According to ωB97X-D3(BJ), gaseous Ti(SiClF2)Cl3 has a magnitude of the dipole moment of 2.11 D.
At the scalar-relativistic r2SCAN level, the Cr + Pb system (two neutral atoms in free space) (most stable electronic state found, plus sign indicates excess positive charge on the Pb side) shows an electric dipole moment at an internuclear distance of 0.3 Å of -3.15 D, an electric dipole moment at an internuclear distance of 0.35 Å of 2.92 D, an electric dipole moment at an internuclear distance of 0.4 Å of 3.05 D, an electric dipole moment at an internuclear distance of 0.45 Å of 1.70 D, an electric dipole moment at an internuclear distance of 0.5 Å of -0.26 D and an electric dipole moment at an internuclear distance of 0.6 Å of -2.92 D.
At the ωB97M-V/C-PCM//B3LYP-D4 level, the aqueous oxidation of the Si-Si bond of SiH(GeH3)(SiH3)-SiH3 (a cluster model of SiGe) by HO2⁻ (explicit solvation by 3 extra waters, 1 molar etchant, oxidation in more than one elementary step) (remark: this method missed its lab check) shows a complexation free energy at 25 °C (reactant complex minus separated reactants) of 26.6 kJ/mol, a ΔG of the pre-cleavage intermediate measured from the separated reactants at 25 °C of 13.4 kJ/mol, a ΔG(isolated reactants → TS2) at 25 °C (Si-O forms while Si-Si and O-O break in TS2) of 40.3 kJ/mol and a Gibbs free energy of the product complex relative to the separated reactants at 25 °C of -484.4 kJ/mol.
At the PBEsol + SOC + Landauer transport level, the Σ25 (430)[001] symmetric tilt grain boundary in fcc Au (remark: the same calculation in r2SCAN missed its lab check; may depend on the cell's size) shows a specific resistance (resistance × area) of 0.145 fΩ m², an average reflection probability R of 11.5 % and a Landauer G/A of 0.7925 ×10¹⁵ S/m².
According to rev-vdW-DF2//r2SCAN+rVV10, butanethiol adsorbed on TiN(111):NH (one NH in each N site of the next layer to grow) (supercell area of 0.93 nm²) (remark: not checked against measurements) has an adsorption energy of the intact molecule, negative when bound of -0.52 eV.
At the ωB97X-D3(BJ) level, gaseous AlBrI2 (name: bromodiiodoaluminium) shows an Al–Br distance of 2.226 Å, a central atom–ligand distance d(Al–I) of 2.423 Å, a narrowest Br–Al–I angle of 119 degrees, a max. bond angle Br-Al-I of 120 degrees and a θ(I–Al–I) of 121 degrees.
At the PBEsol ΔSCF on HSE06 geometries level, an Al atom (bonded to 5 O at 1.79 to 2.04 Å; 1.7 Å from the defect's centre; 2.0 Å into the amorphous Al2O3 from the interface) at an O vacancy (charge +2; 0.3 Å into the amorphous Al2O3 from the interface) in a stack of amorphous ZrO2 on amorphous Al2O3 (remark: atoms' shifts narrowly missed their lab check; one small model of the interface; includes a wider rearrangement of the stack; atoms move off their sites; the defect has rebonded away from its first site; the frozen core made Al's shifts 12% off in test molecules; not converged with the cell's size) shows an Al 2p BE shift vs. the same atom without the defect of 0.33 eV and an initial-state component of the Al 2p CLS vs. the same atom in the defect-free cell of 0.34 eV.
At the PBEsol on HSE06 geometries level, the fluorine–zinc complex (F_i–Zn_Si) in silicon-I (charge +1, spin 1, about Cs symmetry, nucleus: Si with 4 Si at 2.34 to 2.36 Å, 3.68 Å from the atom with the most spin) (remark: the ground state is unsure; not fully relaxed; sensitive to the k-mesh; the isotropic part lacks core polarization) shows an A_iso(²⁹Si) of -6.07 MHz and an anisotropic ²⁹Si hyperfine constant b (A∥ = a + 2b) of -2.22 MHz.
According to r2SCAN ΔSCF on r2SCAN+rVV10 geometries, an O atom (bonded to C and Si, and to Mo of the surface) of intact adsorbed SiMe3(OMe) on p(2×1)-O/Mo(110) (0.5 ML, threefold hollow) (adsorbed at an areal density of 0.89/nm²) (remark: not checked against measurements; at best metastable, as a reacted form is lower) has a core-level O 1s binding-energy shift (relative to O bonded to C and Si in gaseous SiMe3(OMe), after adding the adsorbate-free surface's work function) of 0.11 eV, an initial-state part of the O 1s shift (relative to O bonded to C and Si in gaseous SiMe3(OMe), after adding the adsorbate-free surface's work function) of 2.66 eV and a final-state (screening) part of the O 1s shift (relative to O bonded to C and Si in gaseous SiMe3(OMe), after adding the adsorbate-free surface's work function) of -2.55 eV.
At the r2SCAN ΔSCF level, an O atom (of a hydroxyl; neighbours Zn at 2.06 Å (which has 5 O), Zn at 2.12 Å (5 O), In at 2.20 Å (5 O); H at 0.995 Å; 1.0 Å from the defect) at interstitial H (charge -1; as a hydroxyl; nearest metals In at 2.5 Å, In at 2.6 Å, Zn at 2.6 Å, Zn at 2.8 Å and In at 2.9 Å) in a-In–Ga–Zn–O with cation ratio In:Ga:Zn = 1:1:2 (remark: a learned potential made the glass; metals trap two of the electrons, and in HSE06 such forms are almost never as stable as charge +1; without the cell's charged background, about 0.2 eV higher per unit of positive charge) shows a core-electron binding energy shift ΔCEBE of O 1s from the O mean in the defect-free film of 0.43 eV.
According to B2GP-PLYP-D3(BJ)//ωB97X-D3(BJ), the gas-phase dissociative ionization e⁻ + V(SH)3 → V(SH)2 + SH⁺ + 2 e⁻ (remark: not checked against measurements) has a 0 K thermochemical limit for the reaction of 13.17 eV.
According to PBE0-D3(BJ)//ωB97X-D3(BJ), the gas-phase ion-pair formation e⁻ + FeH(CO) → Fe(CO)⁺ + H⁻ + e⁻ (remark: not checked against measurements) has a 0 K thermochemical limit for the reaction of 9.18 eV.